DFT results

LDA (VWN)+SOC predicts that a film with its surfaces parallel to the (001) planes of CdIn$_{2}$ (~8 Å thick ({111} of the parent cubic lattice), outermost In replaced by Sn) (remark: doubtful: the k-mesh, or the interpolation on it, may be too coarse) has a mean density of states in a window of roughly ±0.2 eV centred on E$_{F}$ of 0.783 states/eV per atom. LDA predicts that the (10-10) surface of Sc2VN3 (P-3m1) (5.2 Å film) has a mean density of states in a window of roughly ±0.2 eV centred on E$_{F}$ of 0.548 states/eV per atom. LDA gives the (10$\bar{1}$0) MnFeTe$_{2}$ surface (#164) (film thickness 3.6 Å) a mean density of states in a window of roughly ±0.2 eV centred on E$_{F}$ of 1.333 states/eV per atom, a spin polarization near the Fermi level of -55.59 % and a maximum atom-resolved spin moment of 3.967 Bohr magnetons. PBEsol predicts that the (110) D03 Mn$_{3}$Si surface (film thickness 7.9 Å) (remark: doubtful) has a mean density of states in a window of roughly ±0.2 eV centred on E$_{F}$ of 1.128 states/eV per atom and a maximum atom-resolved spin moment of 1.867 Bohr magnetons. LDA gives the (11$\bar{2}$0) NaFeO$_{2}$ surface (#166) (film thickness 4.3 Å) a mean density of states in a window of roughly ±0.2 eV centred on E$_{F}$ of 0.484 states/eV per atom, a spin polarization near the Fermi level of -41.20 % and a maximum atom-resolved spin moment of 2.751 Bohr magnetons. PBEsol gives the (110) PtNiGeSi surface (#99) (film thickness 9.5 Å) a mean density of states in a window of roughly ±0.2 eV centred on E$_{F}$ of 0.244 states/eV per atom. r2SCAN predicts that WReSe$_{4}$ (#8) has a mean density of states in a window of roughly ±0.2 eV centred on E$_{F}$ of 0.368 states/eV per atom. PBEsol gives the (11-20) surface of Ag3Al4 (R3m) (4.4 Å film) a mean density of states in a window of roughly ±0.2 eV centred on E$_{F}$ of 0.373 states/eV per atom. PBEsol gives Sm$_{2}$O$_{2}$Te (#139) a mean density of states in a window of roughly ±0.2 eV centred on E$_{F}$ of 3.036 states/eV per atom, a spin polarization near the Fermi level of 96.43 % and a maximum atom-resolved spin moment of 5.116 Bohr magnetons. r2SCAN+D3(BJ)-ATM+SOC predicts that the (110) PtAgCuZn surface (#25) (film thickness 11.2 Å) has a mean density of states in a window of roughly ±0.2 eV centred on E$_{F}$ of 0.373 states/eV per atom. PBE+D3(BJ) predicts that a film with its surfaces parallel to the (111) planes of SrBi$_{3}$ (thickness ~12 Å, P replacing the outermost Bi atoms) (remark: doubtful) has a mean density of states in a window of roughly ±0.2 eV centred on E$_{F}$ of 0.554 states/eV per atom. PBEsol predicts that a (0001) film of Li (about 10 Å thick, with Sc for the outermost Li) has a mean density of states in a window of roughly ±0.2 eV centred on E$_{F}$ of 1.375 states/eV per atom. r2SCAN predicts that the (100) surface of Re2SiGe (P21) (9.6 Å film) has a mean density of states in a window of roughly ±0.2 eV centred on E$_{F}$ of 0.612 states/eV per atom. PBEsol gives the (111) surface of awaruite (Ni$_{3}$Fe) (film thickness 4.1 Å) a mean density of states in a window of roughly ±0.2 eV centred on E$_{F}$ of 1.236 states/eV per atom, a spin polarization near the Fermi level of -66.90 % and a maximum atom-resolved spin moment of 2.909 Bohr magnetons. RPBE predicts that HfTeS$_{2}$ (#11) (remark: doubtful: the k-mesh, or the interpolation on it, may be too coarse) has a mean density of states in a window of roughly ±0.2 eV centred on E$_{F}$ of 0.064 states/eV per atom. PBEsol gives Ni$_{2}$GeSi (#11) a mean density of states in a window of roughly ±0.2 eV centred on E$_{F}$ of 0.265 states/eV per atom, a G$_{H}$ of 77.04 GPa and a VRH Young's modulus of 200.4 GPa.